Simulation summary

SevenNet-0 (machine-learned potential) predicts that AlGaO₃ [R3c] has a maximum phonon frequency at Γ (simulation cell) of 684.6 cm^-1 and a mixing energy relative to Al₂O₃ and Ga₂O₃ in the R-3c structure of 0.975 meV per atom.

LDA predicts that neutral antisite Cr on the Cd sublattice in spinel cadmium chromium sulfide (relative to the pure elements, supercell of 28 atoms) (remark: doubtful: it includes the strain energy of another functional's geometry) has a formation energy of 1.58 eV.

WC predicts that a neutral Ga vacancy defect (next to 1 As and 3 Sb) in Ga₃AsSb₂ [Cm] (relative to the pure elements, supercell of 30 atoms) (remark: doubtful: it includes the strain energy of another functional's geometry) has a formation energy of 2.50 eV.

PBE gives Al at the Co position (4-fold site) in cobalt(II,III) oxide [Fd-3m] (1/12 substitution) a ΔE_sub of -3.72 eV.

PBE predicts that a neutral Ru interstitial in BaSrRu2O6 [Amm2] (30-atom cell) has a mean density of states in a window of roughly ±0.4 eV centred on E_F of 0.442 states/eV per atom.

LDA predicts that a 2D slab of 6R-lead iodide [R-3m] (1L) has an electron band mass of 0.25 m_e.

PBEsol predicts that pyrite-type palladium diantimonide (111) (11.2 Å thin film) has an electron work function of 4.41 eV.

SevenNet-0 (machine-learned potential) predicts that ordered Ba₀.₅Ca₀.₅TiO₃ [P4/mmm] has an atomic volume of 12.4 Å³ per atom.

PBE+D3 predicts that CdInGaSe₄ [I-4] has an electron band mass of 0.12 m_e.

LDA+SOC predicts that ordered W₀.₇₅Mo₀.₂₅SeTe₀.₇₅S₀.₂₅ [Pm] (remark: doubtful: it includes the strain energy of another functional's geometry) has a formation energy per atom of -0.45 eV/atom.

GFN1-xTB (tight binding) predicts that zinc blende Si₀.₅Ge₀.₅ [F-43m] has a theoretical bandgap of 0.34 eV. As measured, Si0.5Ge0.5 (alloy, amorphous) has an optical gap of 1.43 eV (film, hydrogenated a-Si,Ge:H, about 50 at.% Ge, magnetron sputtered, Tauc plot).

PBE+D3(BJ) predicts that a neutral Se vacancy (site 5 of 7) in TiPt3SSe7 [Pm] (24-atom cell) has an average outward movement of the atoms coordinating the defect site of 0.028 Å and a maximum displacement of a host atom from its unrelaxed position of 0.073 Å.

r2SCAN gives neutral antisite Si on the Ni sublattice (site 1 of 3) in PtNi₃Ge₂Si₂ [Pm] (supercell of 32 atoms) a mean density of states in a window of roughly ±0.4 eV centred on E_F of 0.336 states/eV per atom.

r2SCAN gives ordered Sn₀.₅Si₀.₂₅Ge₀.₂₅O₂ [Immm] an atomic volume of 10.3 Å³ per atom.

PBE gives SnSi₅C₆ [Cm] a theoretical bandgap of 1.08 eV.

PBEsol gives a neutral Hf vacancy defect in hafnium germanate [Cmmm] (24-atom supercell, -0.8% in-plane biaxial strain, (010)-oriented in the ordered crystal's frame, pure-element reservoirs) a formation energy of 15.38 eV.

MACE-MPA-0 (machine-learned potential) gives the (001) surface of Ta2V [Fmmm] (13.3 Å film) a γ_surf of 2.30 J m⁻².

PBE gives HfTaSi [Ima2] a mean density of states in a window of roughly ±0.2 eV centred on E_F of 0.514 states/eV per atom.

HSE06@PBE predicts that the (10-10) surface of Pb6SeTe5 [P-3m1] (7.8 Å film) has a theoretical smallest direct gap of 1.142 eV.

PBE gives the (11-20) surface of BaSrF4 [R-3m] (4.3 Å film) a γ_surf of 0.37 J m⁻².

HSE06@PBE predicts that N at the O position (site 1 of 5) in TaNbO₅ [Pmc2₁] (with 5% nitrogen) (remark: doubtful) has a theoretical widest band gap in the vicinity of the Fermi level of 2.569 eV.

PBE gives B1 lead sulfide (110) (8.5 Å thin film) an EA of 3.25 eV. In the lab, PbS (Fm-3m) shows an electron affinity of 4.6 eV (300 K).

PBEsol gives a neutral Ga vacancy defect (next to 4 N) in Ga₂NP [P3m1] (supercell of 32 atoms) (remark: doubtful: the moment doesn't fit the electron count, so bands are partly filled on this k-mesh) a theoretical energy of the lowest unoccupied state relative to the highest occupied state of 0.000 eV.

PBE gives tungsten phosphide (11-20) [P-6m2] (6.4 Å thin film) (remark: doubtful: it includes the strain energy of another functional's geometry) a γ_surf of 2.38 J m⁻².